DFT results

Compound, Case, Theory, Remark, Result
monoclinic HfO2(010) between Pt(111) electrodes, Hf atom (bonded to 7 O at 2.08 to 2.22 Å; 1.9 Å from the defect's centre; 5.1 Å into the monoclinic HfO2(010) from the electrode's outer plane) at an O vacancy (4.1 Å into the monoclinic HfO2(010) from the electrode's outer plane) in a stack, r2SCAN ΔSCF, atoms' shifts narrowly missed their lab check; one small model of the interface; atoms move off their sites; the defect has rebonded away from its first site; the frozen core made Hf's shifts 21% too large in test molecules, Hf 4f core-level shift (CLS) referenced to the same atom in the defect-free cell 0.38 eV
amorphous HfO₂/amorphous SiO₂ heterostructure, Hf atom (bonded to 6 O at 2.01 to 2.21 Å; bonded to the added O; 1.4 Å into the amorphous HfO2 from the interface) at interstitial O (charge +2; 1.8 Å into the amorphous HfO2 from the interface) in a stack, HSE06 ΔSCF, atoms' shifts narrowly missed their lab check; one small model of the interface; includes a wider rearrangement of the stack; atoms move off their sites; the frozen core made Hf's shifts 21% too large in test molecules, "Hf 4f BE shift (reference: mean peak position inside the amorphous HfO₂, defect absent) 0.62 eV"